We ran r2SCAN+rVV10 on the band of the twist of NH2 bonded to Hf and N (mixed with the rock of NH2 bonded to Hf and N; bend of NH bonded to Hf and N; one mode per cell) at the reacting site after the step O-HfCl3* + N2H4 → O-HfCl2(NHNH2)* + HCl (earlier: HfCl4 binds at O-H and loses Cl as HCl) on OH-terminated α-cristobalite SiO2(101) with 4.9 single Si-OH groups per nm² (1.6 nm² per periodic cell) (remark: the product may have lower forms) and found that its proportion of the band due to the named motion is 46 %.